Crystal  Case  Functional  Remark  Core-level In 3d binding-energy shift (relative to its element's mean in the defect-free film) [eV]
amorphous InGaZnO4 of low density (5.53 g/cm³)  In atom (neighbours O at 2.04, 2.05, 2.06, 2.15 and 2.62 Å; nearest metal In at 3.15 Å; 2.63 Å from the defect) at interstitial H (charge +1; as a hydroxyl; nearest metals Zn at 2.3 Å, Ga at 2.5 Å, In at 2.6 Å, Zn at 2.8 Å and In at 2.9 Å)  LAK ΔSCF on r²SCAN geometries  not checked against measurements; a learned potential made the glass; without the cell's charged background, about 0.2 eV higher per unit of positive charge  0.61